Within SCAN+rVV10, BaMgSbH (space group No. 129) is found to have a volume of 25.3 Å³/atom.
Within PBEsol, CuPbSeF (space group No. 129) is found to have a volume of 17.8 Å³/atom.